Simulation summary

compound, symmetry, case, theory, "interatomic distance d_Al–O from the defect Al, averaged over 3 adjacent O atoms [Å]", length of the defect's N-Al bond [Å]
cubic Y2O3, Ia-3, "Al on Y's site next to N on O's site, charge -1, C1 symmetry", RPBE at r2SCAN's lattice, 1.906, 1.922